Q: What does harmonic transition-state theory on RPBE//rev-vdW-DF2 give for the elementary step CH3CH(CH3)OH* → CH3CH(CH2)OH* + H* on EtCp-covered Ru(0001) (1.9 EtCp nm⁻²) (slab area 1.59 × 10⁻¹⁴ cm² per cell) (remark: may be too fast, as any rise to the separated fragments isn't counted; the reactant is unbound in this method, so this means little)?
A: The decadic logarithm of the forward rate coefficient in s⁻¹ at 200 °C is -4.1, the decadic logarithm of the forward rate coefficient in s⁻¹ at 300 °C is -1.3 and the decadic logarithm of the forward rate coefficient in s⁻¹ at 400 °C is 0.7.

Q: What does harmonic transition-state theory on r²SCAN+rVV10//rev-vdW-DF2 give for the surface reaction CH2CCHC(CH2)O(ads) + O(ads) → CH2C(O)CHCCH(ads) + OH(ads) on Mo(110) (remark: the same calculation in rev-vdW-DF2 missed its lab check on barriers; a lower minimum lies just before the saddle)?
A: The log10 of the forward reaction rate per site in s⁻¹ at unit coverages and 200 °C is 1.6, the log10 of the forward reaction rate per site in s⁻¹ at unit coverages and 300 °C is 3.6 and the log10 of the forward reaction rate per site in s⁻¹ at unit coverages and 400 °C is 5.0.